DFT results

compound & theory & remark & mean Fermi velocity ⟨vF⟩ [10⁵ m/s] \\
\hline
CsCl-type AuLi & DFT-r2SCAN & doubtful & 10.20 \\